| Crystal | Symmetry | System | Theory | Result | lab value |
|---|---|---|---|---|---|
| NbGeAs | P4/nmm | - | DFT (r2SCAN) | bulk modulus K 148 GPa | - |
| AgIn3Sb2Te2 | P-4m2 | - | the study of doping limits (r2SCAN, against HSE06's band edges) | E_CBM − E_pin for n-type doping -0.48 eV; p-type doping limit relative to the valence band maximum 0.20 eV; min(n-type doping limit below CBM, p-type doping limit above VBM) -0.48 eV | - |
| YHf₅N₆ (yttrium hafnium nitride) | C2/m | - | DFT (r2SCAN) | Wulff shape elongation 1; degree of flatness of the equilibrium particle shape 1.01; mean surface energy of the equilibrium morphology 1.569 J/m2; energy of formation of a 5 nm nanocrystal -1.721 eV per atom | - |
| Zr₃Cu₄Ge₂ (zirconium copper germanide) | P-62m | (11-20)-oriented surface | DFT (r2SCAN) | non-dissociative NH₃ adsorption energy with the r2SCAN functional -1.27 eV | - |
| Ba₆PtTi₅O₁₈ (barium platinum titanium oxide) | P3m1 | - | TASK | computed energy band gap 2.64 eV | - |
| orthorhombic-II HfO₂ | - | - | DFT (r2SCAN) | bulk modulus K 251 GPa | bulk modulus = 340 GPa (PbCl2 type) |
| HfTeSe₄ | P2/m | - | r2SCAN+D4 | shear modulus μ 19 GPa; Young's modulus of elasticity 47 GPa | - |
| Sr₈Y₃Cu₈Nb₄O₂₉(BO₃) | P1 | - | r2SCAN+U | bulk modulus K 124 GPa | - |
| AlSbO₄ | I4₁md | - | DFT (r2SCAN) | bulk modulus K 222 GPa | - |
| Mg-Au-Ga compound MgAu₂Ga | P6₃/mmc | (20-21)-oriented surface | DFT (r2SCAN) | surface energy per unit area 1.04 J/m2 | - |
| Mn5Zn2Si | I4/mmm | - | DFT (r2SCAN) | volume per atom 12.8 Å³ per atom | - |
| La₂Te₂S | Cmc2₁ | - | r2SCAN+rVV10 | volume per atom 33.2 Å³ per atom | - |